Computed values

r²SCAN run on Sc3Cu4Ga2 [P-3m1] finished: average volume of scandium atoms by Bader partitioning = 11.1 Å³, average volume of copper atoms by Bader partitioning = 16.8 Å³, average volume of gallium atoms by Bader partitioning = 18.8 Å³